DFT results

LDA predicts that the GeSi2N4(010) surface in P21/m (4.4 Å film) has an ionization potential of 6.2 eV.
r2SCAN+D3(BJ) gives an atomically thin sheet of BiSbTe3 in R3m (3 layers) (remark: doubtful) an ionization potential of 4.9 eV.
PBE+D3(BJ) predicts that the (10-10) surface of wurtzite BP in P63mc (16.5 Å film) has an ionization potential of 4.9 eV.
RPBE gives the (110) surface of CuInTe2 in I-42d (6.6 Å film) (remark: doubtful: this method may have relaxed the cell to another structure than the given one) an ionization potential of 4.9 eV.
HSE06@PBE predicts that the β-NaS(11-20) surface in P63/mmc (11.2 Å film) has an ionization potential of 4.8 eV.
PBE+D3(BJ) gives the ordered In0.5Al0.5P0.5As0.5(11-20) surface in R3m (8.2 Å film) an ionization potential of 5.3 eV.
rSCAN predicts that an atomically thin sheet of HfSSe in P21/m (3 layers) has an ionization potential of 6.2 eV.
r2SCAN predicts that the ordered Ge0.5SiSn0.5C(010) surface in Cm (6.9 Å film) has an ionization potential of 4.9 eV.